Simulation summary

| compound | space group | case | functional | remark | result |
|---|---|---|---|---|---|
| polar orthorhombic (Pca21) Hf0.5Zr0.5O2 with Y on 3.12% of the cation sites and Ta on 3.12% of the cation sites | - | stress-free, one quasi-random Hf15Zr15YTaO64 cell, single domain, axis 1 the long one and 3 along the polarization as counted from fluorite | DFT (PBEsol) | not checked against measurements | piezoelectric charge constant d33 -2.3 pm/V; piezoelectric charge constant d31 -2.8 pm/V; piezoelectric charge constant d32 -2.3 pm/V; piezoelectric charge constant d15 -2.9 pm/V; piezoelectric charge constant d24 8.6 pm/V; effective piezoelectric coefficient d33,f of a clamped film along c -3.95 pm/V |
| the gas-phase dissociation W(PH3)⁺ → W⁺ + PH3 | - | - | ωB97M-V//ωB97X-D3(BJ) | not checked against measurements; includes a large, rough spin-orbit shift | dissociation energy at 0 K 2.31 eV |
| gas-phase ligand exchange Al(CH3CH(CH3)O)(CH3)2 + AlH3 → AlH(CH3)2 + AlH2(CH3CH(CH3)O) | - | - | ωB97X-D3(BJ) | - | r(Al–H) for the bond formed in the first product 1.59 Å; Mayer's bond order for the new aluminum-hydrogen bond in the first-listed product 0.94; partial atomic charge (Hirshfeld) on Al in product 1 0.55 e; Al-O distance (new bond, second product) 1.69 Å; Al-O Mayer BO (bond formed, product 2) 1.18; Hirshfeld atomic charge of Al in the second reaction product 0.55 e |
| β-Si3N4(0001) with 6.0 NH2 and 6.0 NH per nm² | - | band of the scissor of NH2 bonded to Hf and Si (3 modes per cell) at the reacting site before the step N-HfCl3* + NH3 → N-HfCl2(NH2)* + HCl (earlier: HfCl4 binds at N-H and loses Cl as HCl), 1.5 nm² cell | DFT (PBEsol) | not checked against measurements; rough, from few k-points | IIR per cell (in-plane, x + y) 19 km/mol |
| the gas-phase ion-pair formation e⁻ + RuOCl2 → RuOCl⁺ + Cl⁻ + e⁻ | - | - | B2GP-PLYP-D3(BJ)//ωB97X-D3(BJ) | not checked against measurements; a ground state's spin is unsure | 0 K thermochemical threshold energy 9.04 eV |
| crystalline Rh4F20 | - | molecular solid, P21/c, 2 f.u. per primitive cell | PBE0-D4//rev-vdW-DF2 | the same calculation in rev-vdW-DF2 missed its lab check on differences between like compounds; melting and decomposition are ignored; the crystal's vibrations may need more k-points; a free molecule has an imaginary mode; a free molecule's electronic state is unsure | log10 of the vapor pressure in Pa at 25 °C 0.4; log10 of the vapor pressure in Pa at 50 °C 1.8; log10 of the vapor pressure in Pa at 100 °C 3.9; log10 of the vapor pressure in Pa at 150 °C 5.6; temperature for a sublimation pressure of 1 Torr 330 K |
| beta-ZrF4 (100) | - | reaction Zr(hfac)* + 3 F* → Zr vacancy + ZrF3(hfac)(g) at a top Zr atom (originally bonded to 6 F), surface area of 1.54 nm² per cell | RPBE//r2SCAN+rVV10 | not checked against measurements | energy cost of releasing the etch product from the surface into the gas phase 0.27 eV |
| C-doped tetragonal ZrO2 (P42/nmc) with 6.25% of the cation sites substituted | - | unstressed, disorder represented by a single Zr30C2O64 quasirandom cell | DFT (r2SCAN) | not checked against measurements; the tetragonal cell is distorted, and is tetragonal only on average | calculated band-gap energy (counting any defect levels) 4.40 eV |
| the reactant complex of the gas-phase protolysis MoO2Cl2 + (CH3)3CNH2 → MoO2((CH3)3CNH)Cl + HCl | - | singlet | ωB97M-V//ωB97X-D3(BJ) | not checked against measurements | enthalpy at 298 K with respect to the infinitely separated reactants -83.6 kJ mol⁻¹ |
| gas-phase reaction As(OEt)3 → As(OEt)2 + OEt | - | - | CCSD(T)//PBE0-D3(BJ) | not checked against measurements | bond dissociation energy at 298 K (as an enthalpy) 330.7 kJ mol⁻¹ |
| interstitial In atom in fluorinated silicate glass (SiOF) containing 7% F | - | net charge +2, mean of per-cell minimum-energy sites | DFT (r2SCAN) | this method missed its lab check; the glass is a bond-switching model | distance between In and the closest atom 2.25 Å |
| Rh | Fm-3m, #225 | cleavage along a (111) plane doped with As at Rh sites, 1 As per 4 primitive in-plane unit cells (planar density 4.0 × 10¹⁴ cm⁻²), electrically neutral cell, fracture plane between layers initially 2.19 Å apart | RPBE on rescaled r2SCAN geometries | not checked against measurements | relaxed W_sep (total for the two surfaces) 2.90 J m-2 |
| amorphous InGaZnO4 of low density (4.75 g/cm³) | - | Ga atom (neighbours O at 1.87, 1.90 and 1.92 Å; nearest metal Ga at 2.81 Å; 1.77 Å from the defect) with the most spin in its sphere at an O vacancy (charge +1; the missing O was bonded to 1 Ga and 2 Zn; nearest metals Ga at 1.8 Å, Zn at 2.6 Å, Zn at 2.8 Å, In at 3.0 Å and Ga at 3.7 Å) | DFT (r2SCAN) | not checked against measurements; a learned potential made the glass; this method's Ga and In couplings were 30 to 70% too small in two measured radicals; the isotropic part lacks core polarization; this form is never the stable one in HSE06 | isotropic hyperfine parameter for ⁶⁹Ga 2964 MHz; principal hyperfine parameter Aii(⁶⁹Ga), smallest by absolute value 2891 MHz; ⁶⁹Ga HFC tensor principal value of intermediate magnitude 2892 MHz; principal ⁶⁹Ga hyperfine coupling constant of largest magnitude 3110 MHz |
| alpha-quartz SiO2 | P3221 | Pt on Si's site, charge +1, spin 1/2, about C2 symmetry, nucleus: O with 1 Si at 1.68 Å and 1 Pt at 1.88 Å, 1.88 Å from the atom with the most spin, mean of 2 alike | hybrid DFT (HSE06) | the ground state is unsure | l = 1 component of the spin population in the atom's PAW sphere 0.177 electrons |
| gaseous SiHI2⁺ | - | singlet, cation of: diiodosilyl radical | ωB97X-D3(BJ) | - | harm. freq. (mode 1/6, ascending) 98 cm⁻¹; harm. freq. (mode 2/6, ascending) 368 cm⁻¹; harm. freq. (mode 3/6, ascending) 474 cm⁻¹; harm. freq. (mode 4/6, ascending) 538 cm⁻¹; harm. freq. (mode 5/6, ascending) 776 cm⁻¹; harm. freq. (mode 6/6, ascending) 2328 cm⁻¹ |
| otherwise H-covered Si(001)-(2×1) with SB steps (rebonded) | - | reaction Si3H8(g) → Si2H5* + SiH3* (dissociative adsorption) at the two atoms of the upper terrace's last dimer (bare Si and bare Si), A = 4.73 nm² per surface cell | transition-state theory on r2SCAN+rVV10 | this method missed its lab check on barriers | common logarithm of the barrier-crossing frequency per free site, in s⁻¹, from the gas at 1 Torr and 400 °C -0.1; common logarithm of the barrier-crossing frequency per free site, in s⁻¹, from the gas at 1 Torr and 600 °C 0.1; common logarithm of the barrier-crossing frequency per free site, in s⁻¹, from the gas at 1 Torr and 800 °C 0.3; common logarithm of the barrier-crossing frequency per free site, in s⁻¹, from the gas at 1 Torr and 1000 °C 0.4; log10 of the surface reaction rate constant in s⁻¹, starting from the adsorbed state, at 400 °C 8.6; log10 of the surface reaction rate constant in s⁻¹, starting from the adsorbed state, at 600 °C 9.4 |